Simulation summary

crystal	case	functional	remark	result
amorphous SiO$_{2}$ film surface with an areal OH density of 4.1/nm²	reaction O-H* + MoCl5 → O-MoCl4* + HCl at a full inhibitor layer of benzotriazole (bound by benzotriazole + OH* → C6H4N3* + H2O; 2.1 per nm²), lateral cell area 1.45 nm², under 10 Pa of gas	transition-state theory on rev-vdW-DF2//r2SCAN+rVV10	not checked against measurements; one patch of a glass that a learned potential made; the slab has a lower form; with estimated vibrations	log10 of net reaction events per site per second at 250 °C, disregarding competing reactions -1.5; log10 of net reaction events per site per second at 400 °C, disregarding competing reactions -1.4; log10 of net reaction events per site per second at 550 °C, disregarding competing reactions -1.2
bare Ru(0001)	reaction HfCp(NMe2)3 → C11H22HfN3* + H* (by C-H scission; HfCp(NMe2)3 = (cyclopentadienyl)tris(dimethylamido)hafnium) at a full inhibitor layer of thiophene (bound by thiophene → C4H4S*; 2.5 per nm²), 1.57 nm² cell, gas at 10 Pa	transition-state theory on rev-vdW-DF2//r2SCAN+rVV10	not checked against measurements; assumes that the H is carried off; with estimated vibrations	log10 of net reaction events per site per second at 150 °C, disregarding competing reactions -4.5; log10 of net reaction events per site per second at 250 °C, disregarding competing reactions -5.1; log10 of net reaction events per site per second at 350 °C, disregarding competing reactions -5.4
a-Si$_{3}$N$_{4}$ with 4.3 NH$_{2}$/nm² and 4.3 NH/nm²	reaction [C2H3O2]* + Ru(dmpd)2 → dmpd* + [C2H3O2]Ru(dmpd) (Ru(dmpd)2 = bis(2,4-dimethylpentadienyl)ruthenium) at a full inhibitor layer of acetic acid (bound by AcOH + NH2* → C2H3O2* + NH3; 4.3 per nm²), lateral cell area 1.16 nm², under 10 Pa of gas	transition-state theory on HSE06-D3(BJ)//r2SCAN+rVV10	not checked against measurements; from a constrained structure, not a true saddle; its edge-sharing tetrahedra may be unusually reactive; one patch of a glass that a learned potential made; the final products' energy is unknown; the slab has a lower form; with estimated vibrations	log10 of net reaction events per site per second at 150 °C, disregarding competing reactions -63.7; log10 of net reaction events per site per second at 250 °C, disregarding competing reactions -51.9; log10 of net reaction events per site per second at 350 °C, disregarding competing reactions -43.9
amorphous Al$_{2}$O$_{3}$ film surface with an areal OH density of 7.2/nm²	reaction O-H* + acetone → O-(acetone·H)*, lateral cell area 1.11 nm², under 10 Pa of gas	transition-state theory on r2SCAN+rVV10	this method missed its lab check on sticking probabilities; includes a surface proton's move; one patch of a glass that a learned potential made; the product can fall back, so it assumes a further step that takes 1 s; the slab has a lower form; with estimated vibrations	log10 of net reaction events per site per second at 150 °C, disregarding competing reactions -16.4; log10 of net reaction events per site per second at 250 °C, disregarding competing reactions -16.1; log10 of net reaction events per site per second at 350 °C, disregarding competing reactions -16.0; log10 of net reaction events per site per second at 450 °C, disregarding competing reactions -15.9